SnSiO4 [P2] was studied in GGA-PBE, where its effective mass of electrons equals 0.53 m0.